- CGaTa₂ MAX phase, -0.5% uniaxial strain along [0001]: PET-MAD-S 1.6 (machine-learned potential) energy relative to the unstrained cell 0.220 meV/atom, uniaxial stress, positive in tension -1.021 GPa
- ordered Ge₀.₇₅Si₀.₂₅ in P3m1, +2.4% biaxial strain in the (0001) plane: rev-vdW-DF2 (remark: doubtful) energy relative to the unstrained cell 12.17 meV/atom